DFT results

## Na3BN2 (space group I4/mmm)
DFT (r2SCAN) results
crystal density: 2.13 g/cm3
E_compound − E_competing phases: 66 meV atom⁻¹
cohesive energy (E_coh): 3.75 eV per atom
experiment: Na3BN2 (monoclinic, P21/c): density 2.15 g/cm³ (X-ray density from lattice parameters)

## rhombohedral NaAsF6 (space group R-3)
DFT (r2SCAN) results
crystal density: 3.20 g/cm3
E_compound − E_competing phases: -187 meV atom⁻¹

## RuLaH3 (space group Pm-3m)
DFT (r2SCAN) results
crystal density: 7.52 g/cm3
cohesive energy (E_coh): 3.93 eV per atom
density of states at the Fermi level: 0.321 per eV per atom

## AlSi2P (space group Pmm2)
DFT (r2SCAN) results
crystal density: 2.32 g/cm3
cohesive energy (E_coh): 4.39 eV per atom

## Th3Sb2Te (space group P4/mmm)
DFT (r2SCAN) results
crystal density: 10.21 g/cm3
E_compound − E_competing phases: 93 meV atom⁻¹
cohesive energy (E_coh): 5.25 eV per atom
density of states at the Fermi level: 0.48 per eV per atom

## TiGaLiO4 (space group P4_122)
DFT (r2SCAN) results
crystal density: 4.46 g/cm3
E_compound − E_competing phases: 9 meV atom⁻¹
cohesive energy (E_coh): 5.62 eV per atom

## GaMo2C MAX phase
DFT (r2SCAN) results
crystal density: 8.59 g/cm3
E_compound − E_competing phases: 44 meV atom⁻¹
cohesive energy (E_coh): 5.55 eV per atom
density of states at the Fermi level: 0.54 per eV per atom
experiment: density 8.79 g/cm³ (theoretical density from lattice parameters)

## Sn2PbLi2 (space group Cmmm)
DFT (r2SCAN) results
crystal density: 6.68 g/cm3
cohesive energy (E_coh): 2.71 eV per atom
density of states at the Fermi level: 0.343 per eV per atom

## HTeO2F (space group P212121)
r²SCAN+D4 results
crystal density: 4.74 g/cm3
E_compound − E_competing phases: 25 meV atom⁻¹

## ZnCd3Li4P4 (space group I-42m)
DFT (r2SCAN) results
crystal density: 4.27 g/cm3
E_compound − E_competing phases: 5 meV atom⁻¹
cohesive energy (E_coh): 2.63 eV per atom

## Li2N2O5 (space group C2)
r²SCAN+D4 results
crystal density: 2.19 g/cm3
E_compound − E_competing phases: 78 meV atom⁻¹

## LiAs3O4Cl2 (space group P1)
r²SCAN+rVV10 results
crystal density: 3.77 g/cm3
E_compound − E_competing phases: 31 meV atom⁻¹
cohesive energy (E_coh): 3.87 eV per atom